According to LAK on r²SCAN geometries, a Zn atom (bonded to 5 O; 3.51 Å from the defect) at interstitial H (charge +1; as a hydroxyl; nearest metals Zn at 2.5 Å, In at 2.5 Å, In at 2.7 Å, In at 2.7 Å and In at 2.8 Å) in amorphous In-Zn-O with In:Zn = 1:2 (remark: such values missed their lab check; a learned potential made the glass) has a ⁶⁷Zn NMR quadrupolar coupling parameter C_Q of 7.9 MHz. According to r2SCAN meta-GGA, P-site-doped InP (F-43m) with 3.1×10²⁰ Te atoms per cm³ (1.56% of that sublattice) (periodic dopant array, charge state q = 0, cell fixed to the undoped r2SCAN+rVV10 lattice, no SOC) (remark: not checked against measurements) has a band velocity renormalization v/v_undoped at the Fermi surface (corrected for Brillouin-zone folding) of 1, a retained spectral weight (unfolded band, Fermi surface) of 99 %, a Te-derived fraction of the band at the Fermi level E_F of 0.7 % and a replaced-atom character of the undoped band at the Fermi surface of 0.6 %. At the rev-vdW-DF2 level, the transition state for diffusion of H into the ferromagnetic Co(0001) surface (2.1 H atoms/nm², between its most stable site on the surface and that up to 2.15 Å deep) shows a frozen-host vibration frequency of the hydrogen atom for the softer of its two modes transverse to the path of 1614 cm-1 and a H local vibrational mode (LVM) frequency, higher of two normal to the migration path, host frozen of 1620 cm-1. At the LAK ΔSCF on r²SCAN geometries level, an In atom (with a share of the trapped electrons; neighbours O at 2.15, 2.22 and 2.33 Å; nearest metal Zn at 3.01 Å; 2.03 Å from the defect) at an O vacancy holding one H (charge -1; as H on metal; the missing O was bonded to 2 In and 1 Ga; nearest metals Zn at 1.7 Å, In at 2.0 Å, In at 2.5 Å, Zn at 3.0 Å and Ga at 3.5 Å) in melt-quenched amorphous InGaZnO4 (quench rate 270 K/ps) (remark: not checked against measurements; a learned potential made the glass; it may ionize in a larger cell; metals trap two of the electrons, and in HSE06 such forms are almost never as stable as charge +1; without the cell's charged background, about 0.2 eV higher per unit of positive charge) shows an In 3d core-level binding energy shift relative to the In average in the defect-free film of -1.00 eV. At the r²SCAN on r²SCAN+rVV10 geometries level, an S atom (in F4S, which has no bond to the surface; bonded to 4 F) of reacted SF6 (split into F4S (with no bond to the surface) and 2 × F (on Si)) on H/Si0.5Ge0.5(100)-(2×1) with two H per dimer, one on each atom (surface coverage 0.82 nm⁻²) (remark: one random arrangement of the alloy; other products may be lower) shows a net Bader charge of the sulfur atom in the ground state of 2.62 e. At the r²SCAN+rVV10 level, 4H hexagonal CaSnO3 (stress-free, space group P31c) (remark: not checked against measurements; the 4H hexagonal cell's phonons weren't tested) shows an average Ca–ligand bond length of 2.361 Å, an effective CN of Ca atoms of 5.6, an average Sn–ligand bond length of 2.077 Å and an effective CN of Sn atoms of 5.9. According to r²SCAN with semicore states, an O atom (bonded to 1 In and 3 Zn at 1.94 to 2.32 Å) in amorphous In-Ga-Zn oxide (In:Ga:Zn = 2:1:2) (defect-free, quenched sample 3) (remark: such values missed their lab check; a learned potential made the glass) has a C_Q (e²qQ/h) of ¹⁷O of -4.06 MHz. At the DFT-LDA level, oxygen-deficient Y-doped rutile TiO2 (2 Ti-site Y and 1 O vacancy in 8 f.u.) ((001) film held at +2% biaxial epitaxial strain, most favorable configuration found, Imm2 (No. 44), ideal rutile coordinate system with a ≤ b) (remark: not checked against measurements; undoped rutile TiO2 comes out much too soft; includes local shifts around the defects) shows a mean polar off-centring of titanium along the a axis of 0.075 Å, a mean polar displacement Δ_Ti along b of 0.075 Å, a mean Ti polar displacement along the c axis of 0.000 Å and a formal-charge ionic polarization of 7.7 μC cm⁻². According to PBE0-D3(BJ)/SMD//B3LYP-D4, the aqueous reaction Si(NH2)2(NHSiH3)2 + H3PO4 → SiH3(NH2) + Si(NH2)2(NHSiH3)(OP(O)(OH)2) (undissociated molecules at 1 mol/L in pure water, no explicit solvent) (remark: checked against only a few measurements) has a ΔG of reaction (25 °C) of -67.9 kJ/mol. At the detailed balance with unit sticking on optB88-vdW//rev-vdW-DF2 level, adsorbed CH3NH2 on Si-terminated Mo3Si(110) (remark: the same calculation in rev-vdW-DF2 missed its lab check on binding energies) shows a log₁₀ of the desorption rate coefficient in s⁻¹ at 200 °C of 4.2, a log₁₀ of the desorption rate coefficient in s⁻¹ at 300 °C of 6.4 and a log₁₀ of the desorption rate coefficient in s⁻¹ at 400 °C of 7.9. According to RPBE//rev-vdW-DF2, CH4 on Ru(10-11) (remark: the same calculation in rev-vdW-DF2 missed its lab check) has a ΔE_ads (negative for stable adsorption) of 0.17 eV. According to r²SCAN+rVV10, the polar Pca2₁ phase of Hf0.5Zr0.5O2 with 6.25 cat.% Ge ((001) film under 0% biaxial strain, one quasirandom Hf15Zr15Ge2O64 supercell, lowest of the unconstrained polarization-reversal paths found, 32 f.u. reversed) has a volume per cation at the transition state of 33.56 Å3 and a theoretical band gap (at the transition state) of 4.7 eV. At the DD-PBE0 on HSE06 geometries level, N_O-H_i in α-aluminum oxide (space group R-3c) (charge +1, spin 1/2, about C1 symmetry, nucleus: H with 1 N at 1.03 Å, part of the defect, 1.03 Å from the atom with the most spin) shows a ¹H isotropic hyperfine coupling constant of -45.7 MHz, a ¹H anisotropic hyperfine constant b (A∥ = a + 2b) of 25.0 MHz and a net unpaired spin inside the atomic Voronoi polyhedron of 0.034 electrons. At the ωB97X-D3(BJ) level, gaseous Ga(AsH3)⁻ (triplet, anion of: (arsine)gallium) shows a distance between Ga and As of 2.660 Å. According to HSE06 hybrid DFT, interstitial H near the SiO2/4H-SiC interfaces on both polar faces (1.0 Å into the 4H-SiC from interface 1, the Si face, (0001), of 4H-SiC against SiO2, bonded to 1 C + 1 Si at charge +1, bonded to 3 Si at charge -1) (remark: one site in one model; a metastable level; this method missed its lab check; includes rebonding) has an optical charge-transition level from charge 0 to +1, relative to the 4H-SiC VBM of 1.47 eV, a lattice relaxation energy following the vertical 0 → +1 transition of 1.03 eV and a ΔQ (+1/0) of 2.9 amu^½ Å. According to r²SCAN+rVV10, HfCl4 on bare WC(0001) (W termination) (coverage 1.14 per nm², reacted: split into HfCl2 (on W) and 2 × Cl (on W), 2 Hf-Cl bonds opened) (remark: this method missed its lab check; other products may be lower) has a reactive adsorption energy from the gas (negative if exothermic) of -3.04 eV.